First-principles data

SiGe (No. 82), fixed SiSn cell / PET-OMAD-S (machine-learned potential) / G_Hill 35.63 GPa / Hill Young's modulus EH 70.62 GPa / elastic stiffness coefficient c11 67.28 GPa / elastic stiffness coefficient c12 -0.23 GPa / elastic stiffness coefficient c13 2.18 GPa / elastic stiffness coefficient c33 65.28 GPa